Computed values

Within r2SCAN, Ga on Si's site next to Ga on Si's site in 4H-SiC (P63mc) (4H polytype, charge 0, on the Si site with 4 C at 1.89 to 1.90 Å) (remark: such values missed their lab check; the ground state's spin is unsure) is found to have a Si 2p EB(defective) − EB(pristine) in the initial-state picture for an atom 4.0 Å from the defect centre of -0.11 eV, an initial-state EB(defective) − EB(pristine) for Si 2p, averaged over 2 atoms 4.1 Å from the defect center of -0.13 eV and a Si 2p EB(defective) − EB(pristine) in the initial-state picture for an atom 4.6 Å from the defect centre of -0.01 eV.